Pd3TeS2Se3 [P3m1] was studied in rVV10, where its electronic DOS in a window of about ±0.2 eV centered on the Fermi energy equals 0.489 states/eV per atom, its shear modulus (VRH average) equals 23.24 GPa, its aggregate Young's modulus Y (VRH) equals 61.98 GPa, its single-crystal elastic constant C11 equals 125.4 GPa, its single-crystal elastic constant C12 equals 52.65 GPa and its single-crystal elastic constant C13 equals 43.10 GPa.
Be2LiKP2 [P-3m1] was studied in HSE06, where its calculated band gap equals 2.13 eV.